Calculations on Cd3SeTe2 [No. 164] with PBE yield a N(E) within ~0.2 eV of EF of 0.353 states/eV per atom.
Calculations on BaZrAl8 [No. 12] with r²SCAN yield a N(E) within ~0.2 eV of EF of 0.344 states/eV per atom.